{"formula": "ZnPb2O3", "case": "sheet", "xc": "r2SCAN+rVV10", "remark": "doubtful", "orientationally averaged effective hole mass (harmonic average) [mₑ]": 0.800}
{"formula": "ordered CdSe0.4Te0.6", "sg": "I-4m2, no. 119", "case": "at 1 GPa", "xc": "DFT (PBEsol)", "orientationally averaged effective hole mass (harmonic average) [mₑ]": 0.149}
{"formula": "ordered Cd0.5Zn0.5Ge2O5", "sg": "Amm2, no. 38", "xc": "DFT (PBEsol)", "orientationally averaged effective hole mass (harmonic average) [mₑ]": 1.372}
{"formula": "4H-zinc sulphide", "experiment": "ZnS (phase not stated): hole mass 0.57 m_e (average weighted mass)", "xc": "PBEsol+U", "orientationally averaged effective hole mass (harmonic average) [mₑ]": 0.400}
{"formula": "PbGeBr4", "sg": "C2/m, no. 12", "case": "on the lattice of PbGeCl4", "xc": "GLLB-SC", "remark": "doubtful", "orientationally averaged effective hole mass (harmonic average) [mₑ]": 0.910}
{"formula": "ordered SrBiO2Br0.5Cl0.5", "sg": "Amm2, no. 38", "case": "-0.75% biaxial strain in the (001) plane", "xc": "DFT (PBE)", "orientationally averaged effective hole mass (harmonic average) [mₑ]": 2.696, "strain energy E_s [meV atom⁻¹]": 1.029, "average in-plane stress (tensile positive) [GPa]": -0.901}
{"formula": "La4Se3S2O2", "sg": "Amm2, no. 38", "xc": "DFT (PBE)", "orientationally averaged effective hole mass (harmonic average) [mₑ]": 1.229}
{"formula": "Ge3Hf3N8", "sg": "P-6, no. 174", "case": "-1% biaxial strain in the (0001) plane", "xc": "DFT (PBEsol)", "orientationally averaged effective hole mass (harmonic average) [mₑ]": 1.287}
{"formula": "YScInN3", "sg": "Imm2", "xc": "BLYP", "remark": "doubtful", "orientationally averaged effective hole mass (harmonic average) [mₑ]": 0.662}
{"formula": "double perovskite InAgCs2F6", "sg": "Fm-3m, no. 225", "case": "-3% uniaxial strain along [001]", "xc": "DFT (PBE)", "remark": "doubtful", "orientationally averaged effective hole mass (harmonic average) [mₑ]": 1.855}
{"formula": "TiFe2BaO6", "sg": "R3, no. 146", "case": "+1% uniaxial strain along [0001]", "xc": "SCAN", "orientationally averaged effective hole mass (harmonic average) [mₑ]": 1.714, "largest local spin magnetic moment μ_spin [μ_B]": 3.959}
{"formula": "In3Ga2Al2P7", "sg": "R3m", "case": "+2.4% biaxial strain in the (10-10) plane", "xc": "DFT (LDA)", "orientationally averaged effective hole mass (harmonic average) [mₑ]": 0.204, "strain energy E_s [meV atom⁻¹]": 11.73, "average in-plane stress (tensile positive) [GPa]": 3.533}
{"formula": "PbHfSr2O6", "sg": "Fm-3m, no. 225", "xc": "r2SCAN+rVV10", "remark": "doubtful", "orientationally averaged effective hole mass (harmonic average) [mₑ]": 1.257}
{"formula": "Y2GeSiO7", "sg": "Cm, no. 8", "xc": "WC", "orientationally averaged effective hole mass (harmonic average) [mₑ]": 2.886}
{"formula": "LiBiZr2O6", "sg": "P4/mmm", "xc": "DFT (PBEsol)", "remark": "doubtful", "orientationally averaged effective hole mass (harmonic average) [mₑ]": 1.641}
{"formula": "CdZnS2", "sg": "P3m1", "case": "on the lattice of CdZnSe2", "xc": "TPSS", "orientationally averaged effective hole mass (harmonic average) [mₑ]": 0.400}
{"formula": "CrOBr", "case": "sheet, +1.5% biaxial strain in its plane", "xc": "optB86b-vdW", "orientationally averaged effective hole mass (harmonic average) [mₑ]": 0.622, "largest local spin magnetic moment μ_spin [μ_B]": 2.840}
{"formula": "MgPbSSe", "sg": "P-6m2, no. 187", "xc": "MS2", "orientationally averaged effective hole mass (harmonic average) [mₑ]": 0.560}
{"formula": "ordered HfSe1.5S0.5", "case": "2D sheet, +1.6% uniaxial strain along a shortest lattice vector, other dimensions held", "xc": "DFT (PBE)", "orientationally averaged effective hole mass (harmonic average) [mₑ]": 0.205, "strain energy E_s [meV atom⁻¹]": 2.183, "σ_2D (uniaxial, tensile positive) [N/m]": 1.114}
{"formula": "PbAg2GeSe4", "sg": "I-4, no. 82", "case": "+1% uniaxial strain along [110]", "xc": "DFT (PBE)", "remark": "doubtful", "orientationally averaged effective hole mass (harmonic average) [mₑ]": 0.624}
{"formula": "NaCl-type rubidium hydride", "case": "-0.75% biaxial strain in the (001) plane", "xc": "vdW-DF-cx", "orientationally averaged effective hole mass (harmonic average) [mₑ]": 0.886, "strain energy E_s [meV atom⁻¹]": 0.311, "average in-plane stress (tensile positive) [GPa]": -0.241}
{"formula": "BiPb2ScO6", "sg": "Imm2, no. 44", "xc": "DFT (PBE)", "orientationally averaged effective hole mass (harmonic average) [mₑ]": 0.952}
{"formula": "orthorhombic zinc germanium nitride", "case": "-3% biaxial strain in the (001) plane", "xc": "revPBE", "orientationally averaged effective hole mass (harmonic average) [mₑ]": 0.502}
{"formula": "Li6SbBi", "sg": "R-3m, no. 166", "case": "-0.5% biaxial strain in the (0001) plane", "xc": "DFT (r2SCAN)", "orientationally averaged effective hole mass (harmonic average) [mₑ]": 0.252, "strain energy E_s [meV atom⁻¹]": 0.413, "average in-plane stress (tensile positive) [GPa]": -0.455}
{"formula": "ordered ZnS0.875Se0.125", "sg": "P3m1, no. 156", "xc": "vdW-DF2", "orientationally averaged effective hole mass (harmonic average) [mₑ]": 0.436}
{"formula": "ordered Mg0.5Cd0.5Ge0.5Si0.5O3", "sg": "R3, no. 146", "case": "+1.5% biaxial strain in the (0001) plane", "xc": "DFT (r2SCAN)", "orientationally averaged effective hole mass (harmonic average) [mₑ]": 2.097, "strain energy E_s [meV atom⁻¹]": 6.362, "average in-plane stress (tensile positive) [GPa]": 7.008}
{"formula": "ScInN2", "sg": "P4/mmm", "case": "-1% uniaxial strain along [110]", "xc": "DFT (r2SCAN)", "remark": "doubtful", "orientationally averaged effective hole mass (harmonic average) [mₑ]": 0.525}
{"formula": "A-lanthana", "xc": "DFT (LDA)", "remark": "doubtful", "orientationally averaged effective hole mass (harmonic average) [mₑ]": 1.549}
{"formula": "Sc4InN5", "sg": "C2/m", "case": "+2% biaxial strain in the (001) plane", "xc": "DFT (PBEsol)", "orientationally averaged effective hole mass (harmonic average) [mₑ]": 0.544, "strain energy E_s [meV atom⁻¹]": 11.27, "average in-plane stress (tensile positive) [GPa]": 7.743}
{"formula": "Li2VNbO6", "sg": "P4/m", "case": "on the lattice of Li2TaNbO6", "xc": "DFT (PBEsol)", "remark": "doubtful", "orientationally averaged effective hole mass (harmonic average) [mₑ]": 1.823}
{"formula": "α-lead tin fluoride", "sg": "P4/nmm, no. 129", "xc": "rVV10", "remark": "doubtful", "orientationally averaged effective hole mass (harmonic average) [mₑ]": 2.135}
{"formula": "ordered W0.75Mo0.25S0.75Se1.25", "sg": "P3m1, no. 156", "case": "-3.6% biaxial strain in the (0001) plane, other dimensions held", "xc": "PBE+D3(BJ)", "remark": "doubtful", "orientationally averaged effective hole mass (harmonic average) [mₑ]": 1.675}